[HSE06 ΔSCF on r2SCAN geometries] amorphous-phase InGaZnO4, Zn atom (with a share of the trapped electrons; neighbours O at 2.02, 2.05 and 2.09 Å; nearest metal Ga at 2.38 Å; 1.51 Å from the defect) at an O vacancy (charge 0; the missing O was bonded to 1 In, 1 Ga and 2 Zn; nearest metals Zn at 1.5 Å, Ga at 2.0 Å, Zn at 2.3 Å, In at 2.9 Å and Ga at 3.3 Å) (remark: not checked against measurements; a learned potential made the glass): Zn 2p core-level shift (CLS) from the mean Zn binding energy in the pristine film = -0.05 eV